an isolated pair of neutral Zn and Te atoms, lowest electronic state found, head-on collision, by centre-of-mass energy by scalar-relativistic PBE0 (remark: not checked against measurements) => distance of closest approach (at 1000 eV) 0.640 Å, distance of closest approach (at 3000 eV) 0.4588 Å
Ga dangling bond (backed by three N) with added Cl near the interface of SiO2 on the polar faces of GaN, 0.7 Å into the GaN from interface 1, the Ga face, (0001), of GaN against SiO2 by HISS (remark: one site in one model; a lower structure may be missing; the passivant also bonds to other atoms; the passivant doesn't stay bonded at the defect; the defect moves or rebonds away from this site; the same calculation in HSE06 missed its lab check) => transition level above valence band of GaN (+2/0) 0.52 eV
Hf-doped rutile TiO<sub>2</sub> (1 Hf replacing Ti in 8 formula units), (110) film clamped to the lattice of MoO2, space group Cm, the ideal rutile cell's axes a ≤ b by PBEsol on r2SCAN+rVV10 geometries (remark: this method missed its lab check; for one orientation of the dopants) => optical permittivity along a 6.14, optical permittivity along b 6.14, optical permittivity along c 7.65
amorphous WO3 with 4.1 OH per nm² (a model of tungsten's native oxide), reaction Mo(CO)6 → Mo(CO)5* + CO, 1.46 nm² cell, gas at 10 Pa by transition-state theory on rev-vdW-DF2//r2SCAN+rVV10 (remark: this method missed its lab check on sticking probabilities; an approximate top, which may be no true saddle; one patch of a glass that a learned potential made) => Arrhenius activation energy of the reaction from the adsorbed state (250 °C) 1.21 eV, log10 of the rate constant of the reaction from the adsorbed state in s⁻¹ (250 °C) 1.5, log10 of the reverse rate constant in s⁻¹ (250 °C) 8.7, log10 of the reaction probability per collision (250 °C) -11.9
N(CH<sub>3</sub>)<sub>4</sub>⁺-assisted Si–O cleavage by aqueous OH⁻ in the Si(OH)F<sub>2</sub>-OSiH<sub>3</sub> model of SiO<sub>2</sub>, 3 further explicit waters, etchant at 1 mol/L, its parts already together, associative path by ωB97M-V/SMD//B3LYP-D4 (remark: this method missed its lab check) => gas-phase electronic part of the Gibbs energy barrier at 25 °C 109.2 kJ/mol, continuum solvation part of the Gibbs energy barrier at 25 °C -48.0 kJ/mol, zero-point part of the Gibbs energy barrier at 25 °C -4.6 kJ/mol, thermal enthalpy part of the Gibbs energy barrier at 25 °C -3.5 kJ/mol, entropic (-TΔS) part of the Gibbs energy barrier at 25 °C 6.1 kJ/mol
hydrogen transfer from adsorbed Ta(NH)Br<sub>4</sub> to the N-terminated ε-TaN(10-11) surface to form adsorbed TaNBr<sub>4</sub> by r2SCAN+rVV10//rev-vdW-DF2 (remark: the same calculation in rev-vdW-DF2 missed its lab check) => activation barrier from the adsorbed reactant 1.06 eV
monoclinic hafnium dioxide, vacancy–N defect pair (V<sub>O</sub>–N<sub>O</sub>), charge 0, spin 1/2, on the O site with 4 Hf at a mean 2.20 Å and the O site with 3 Hf at a mean 2.08 Å, about C1 symmetry, nucleus: Hf with 5 O at 2.07 to 2.17 Å and 1 N at 2.12 Å, 4.1 Å from the atom with the most spin by DD-PBE0 on HSE06 geometries (remark: hardly checked against measurements for such a metal; the orbital term is left out, and may be large; the isotropic part lacks core polarization) => isotropic ¹⁷⁷Hf hyperfine coupling a 65.0 MHz, axial ¹⁷⁷Hf hyperfine coupling b (A∥ = a + 2b) 6.47 MHz
oxygen-vacancy–fluorine complex near the amorphous SiO<sub>2</sub>/amorphous InGaZnO<sub>4</sub> interface (model no. 2), 0.4 Å into the amorphous SiO2 from interface 1 by HSE06 (remark: one site in one model; a metastable level; this method missed its lab check) => transition level above valence band of amorphous InGaZnO4 (0/-1) 2.59 eV
hydroxylated β-Ga2O3(010), with 5.8 terminal OH and 5.8 bridging OH per nm², reaction O-H* + InMe2(dmp) → O-InMe(dmp)* + CH4 (first ligand exchange; dmp = 3-dimethylaminopropyl), 1.37 nm² cell by r2SCAN+rVV10 (remark: other bonds change too) => length of the new In-O bond in the product 2.39 Å
a 5-layer stack of BN in Ab Ca Bc Cb Ba stacking, sites lettered from the bottom, anions in capitals by rev-vdW-DF2 with spin-orbit coupling (remark: not checked against measurements) => conduction band minimum relative to the vacuum above (at M) -1.733 eV, share of the conduction band minimum on layer 1 from the bottom 33 %, share of the conduction band minimum on layer 2 from the bottom 35 %, share of the conduction band minimum on layer 3 from the bottom 23 %, share of the conduction band minimum on layer 4 from the bottom 8 %, share of the conduction band minimum on layer 5 from the bottom 1 %
the gas-phase ion-pair formation e⁻ + GaCl2(dmae) → GaCl(dmae)⁺ + Cl⁻ + e⁻, dmae: 2-dimethylaminoethoxo by B2GP-PLYP-D3(BJ)//ωB97X-D3(BJ) (remark: not checked against measurements) => thermochemical threshold energy at 0 K 7.07 eV
HF_ads → F_ads + H_ads on Al<sub>3</sub>Ta(110), Al-terminated by optB88-vdW//rev-vdW-DF2 (remark: not checked against measurements) => reaction energy (each species adsorbed separately) -1.43 eV
gas-phase reaction Nb(SiH3)Cl4 → NbCl4 + SiH3 by PBE0-D3(BJ) (remark: not checked against measurements) => bond dissociation enthalpy at 298 K 136.4 kJ/mol, reaction entropy at 298 K and 1 bar 159 J/(mol K)
clean TiN(100), reaction [C5HF6O2]* + Ru(tmm)(CO)3 → [C5HF6O2]Ru(tmm)(CO)2* + CO (Ru(tmm)(CO)3 = tricarbonyl(trimethylenemethane)ruthenium) at a full inhibitor layer of hexafluoroacetylacetone (enol) (bound by Hhfac → C5HO2F6* + ½ H2; 2.8 per nm²), less one molecule per cell,, 1.78 nm² cell by optB88-vdW//r2SCAN+rVV10 (remark: not checked against measurements; a structure isn't fully relaxed; from a constrained structure, not a true saddle; its electronic state is in doubt) => transition-state energy (relative to the separated reactants) 2.45 eV, activation barrier (from the adsorbed state) 3.25 eV
H-passivated Ge(001)-(2×1), reaction H* + H* → H2(g) (recombinative desorption; both atoms leave one Ge atom) with both atoms from the first of two neighbouring top atoms that aren't dimerised (GeH-H and GeH-H), 2.56 nm² cell by RPBE//r2SCAN+rVV10 (remark: r2SCAN+rVV10 missed its lab check on barriers) => activation barrier 1.56 eV, reverse barrier (from the adsorbed products) 0.76 eV
amorphous multicomponent oxide with In, Ga and Zn cations in a mole ratio of 2:1:1, Ga atom (bonded to 4 O at 1.80 to 1.89 Å), defect-free, quenched sample 4 by r2SCAN with semicore states (remark: such values missed their lab check; a learned potential made the glass) => quadrupole coupling C_Q of ⁷¹Ga -20.9 MHz